Calculated properties

CNH(ads) → NH(ads) + C(ads) on Mo(111) by RPBE//rev-vdW-DF2 => activation barrier relative to the adsorbed reactant 0.57 eV
isolated neutral Ne–Pt atom pair, lowest potential curve found, separated-atom asymptote set to zero by scalar-relativistic PBE0 (remark: not checked against measurements; lacks spin-orbit coupling, which matters here) => pair interaction energy at an interatomic distance of 1.5 Å 7.543 eV, pair interaction energy at an interatomic distance of 1.6 Å 4.752 eV, pair interaction energy at an interatomic distance of 1.8 Å 2.129 eV, pair interaction energy at an interatomic distance of 2 Å 1.143 eV, pair interaction energy at an interatomic distance of 2.2 Å 0.524 eV, pair interaction energy at an interatomic distance of 2.4 Å 0.248 eV
beta-Si3N4, Ti–H complex (Ti_Si–H_i), charge +1, atom: N with 1 H at 1.07 Å, 2 Si at 1.78 to 1.79 Å and 1 Ti at 2.00 Å, 1.1 Å from the defect by r²SCAN ΔSCF (remark: such values missed their lab check) => nitrogen 1s core-electron binding energy minus its value at the same site in the defect-free lattice 1.60 eV, N 1s BE shift referenced to the mean over N sites in the pristine host 1.30 eV, initial-state term of ΔEB(N 1s) (defective minus perfect crystal, same site) 1.70 eV, final-state contribution to the N 1s core-level shift relative to the same site in the perfect crystal -0.10 eV
GaN in P63mc, interstitial Ni at the threading screw (c-type) dislocation, Burgers vector [0001], line along [0001], lowest core structure found, one defect per 10.4 Å of line by HSE06 on r²SCAN geometries (remark: not checked against measurements) => thermodynamically stable defect charge state at the core, midgap Fermi level 1 e, stable q (bulk site, EF − EV = Eg/2) 1 e, Fermi level above the bulk VBM at which the defect at the core changes between charge states +1 and 0 1.71 eV, Fermi level above the bulk VBM at which the defect at the core changes between charge states 0 and -1 2.53 eV, (+2/+1) transition level above the bulk valence band maximum for the defect in bulk material 1.30 eV, (+1/0) transition level above the bulk valence band maximum for the defect in bulk material 2.35 eV